DFT results

We ran r²SCAN on the (011) surface of Y3Ir2PdIn2Sn (Amm2) (ending in Sn over Ir) and found that its electron work function is 4.35 eV.